According to GFN1-xTB (tight binding), trigonal Zr3HfSe8 (P-3m1) (biaxially strained by +0.5% in the (0001) plane) (remark: doubtful: it relaxed to a cell whose proportions differ from the given one's by over 8%) has a ΔE vs. the undeformed cell of 0.382 meV/atom and an average of the two in-plane principal stresses (tension taken as positive) of 0.475 GPa. According to PBEsol, BAlNP (R3m) (+1% biaxial strain in the (0001) plane) has a ΔE vs. the undeformed cell of 2.954 meV/atom and an average of the two in-plane principal stresses (tension taken as positive) of 4.185 GPa. At the PBE0 level, HfGe5N8 (R-3m) shows a calculated bandgap of 3.2 eV. At the PBEsol level, cubic V2C (Fd-3m) (in the unit cell of Ti2C) shows an average nearest-neighbour interatomic distance of 2.064 angstrom and a mean distance between the vanadium site and the 3 closest atoms of 2.064 angstrom.